Q: What does BLYP give for Ta3Nb3C4N2 (C2) (remark: doubtful: it includes the strain energy of another functional's geometry)?
A: The formation energy referenced to the C2 phases of TaNbN2 and TaNbC2 is -33.52 meV atom⁻¹.